DFT results

Compound	Space group	Case	Functional	Result	observed
MoVFeO7	P63	-	r2SCAN+U	density 3.00 g/cm³; energy above competing phases 7 meV/atom	-
KMnP	P4/nmm	-	r2SCAN meta-GGA	density 3.04 g/cm³; energy above competing phases -133 meV/atom; cohesive energy 3.19 eV/atom	-
Rb3TlF6	P21/c	-	r2SCAN meta-GGA	density 4.62 g/cm³; energy above competing phases 8 meV/atom; cohesive energy 3.61 eV/atom	-
MoCrO4	Pnc2	-	r2SCAN meta-GGA	density 5.62 g/cm³; cohesive energy 5.61 eV/atom; states at Fermi level 0.07 per eV per atom	-
Cr4NiZnS8	F-43m	-	r2SCAN meta-GGA	density 3.99 g/cm³; energy above competing phases -3 meV/atom; cohesive energy 4.11 eV/atom	-
double perovskite RuHoSr2O6	-	-	r2SCAN meta-GGA	density 6.57 g/cm³; energy above competing phases -30 meV/atom	-
Cr2CdTe4	Fd-3m	-	r2SCANh	density 6.07 g/cm³	-
CuK3O2	P42/mnm	spin-paired calculation	r2SCAN meta-GGA	density 2.81 g/cm³; cohesive energy 3.21 eV/atom	-
CrMnRbS2	P42/mmc	-	r2SCAN meta-GGA	density 3.83 g/cm³; energy above competing phases 16 meV/atom; cohesive energy 3.77 eV/atom	-
CuMnGe	F-43m	-	DFT (PBE)	density 6.66 g/cm³; energy above competing phases 186 meV/atom; cohesive energy 3.61 eV/atom; states at Fermi level 0.27 per eV per atom	-
Mn3Sm2O8	C2/m	-	r2SCAN+U	density 6.03 g/cm³; energy above competing phases 109 meV/atom	-
AgF2	I4/mcm	-	r2SCAN meta-GGA	density 5.84 g/cm³; energy above competing phases 23 meV/atom; cohesive energy 2.85 eV/atom	AgF2 (Pbca): density = 5.942 g/cm³ (293 K)
Sr2TeOF6	Cc	-	r2SCAN meta-GGA	density 4.52 g/cm³; energy above competing phases 60 meV/atom; cohesive energy 4.61 eV/atom	-
YNaS2	R-3m	-	DFT (PBE)	density 3.18 g/cm³; energy above competing phases -144 meV/atom; cohesive energy 4.73 eV/atom	-
NaH4F5	I41/a	-	DFT (PBE)	density 1.80 g/cm³; energy above competing phases -14 meV/atom; cohesive energy 3.47 eV/atom	-
CaRb2XeO6	Fm-3m	-	DFT (PBE)	density 4.70 g/cm³; energy above competing phases 289 meV/atom; cohesive energy 3.03 eV/atom	-
MoTc2Si	P4/mmm	-	r2SCAN meta-GGA	density 9.56 g/cm³; cohesive energy 5.98 eV/atom; states at Fermi level 0.57 per eV per atom	-
InPd2Li2	P41212	-	r2SCAN meta-GGA	density 7.54 g/cm³; energy above competing phases 89 meV/atom; cohesive energy 3.21 eV/atom; states at Fermi level 0.37 per eV per atom	-
Na2V2As2O	I4/mmm	-	r2SCAN meta-GGA	density 4.33 g/cm³; energy above competing phases -20 meV/atom; cohesive energy 4.01 eV/atom; states at Fermi level 0.36 per eV per atom	-
Ir2BaKGe6	Amm2	-	r2SCAN meta-GGA	density 7.91 g/cm³; energy above competing phases 57 meV/atom; cohesive energy 4.40 eV/atom; states at Fermi level 0.44 per eV per atom	-
CsCl-type LiHg	Pm-3m	-	r2SCAN meta-GGA	density 9.61 g/cm³; cohesive energy 1.40 eV/atom; states at Fermi level 0.29 per eV per atom	-
AlMgLi2	F-43m	-	DFT (PBE)	density 1.48 g/cm³; energy above competing phases 21 meV/atom; cohesive energy 2.16 eV/atom; states at Fermi level 0.30 per eV per atom	-
ZnB2S4	I-4	-	DFT (PBE)	density 3.20 g/cm³; energy above competing phases 50 meV/atom; cohesive energy 4.18 eV/atom	-
Li4IrGa2	I4/mcm	no spin	r2SCAN meta-GGA	density 4.53 g/cm³; cohesive energy 2.91 eV/atom; states at Fermi level 0.45 per eV per atom	-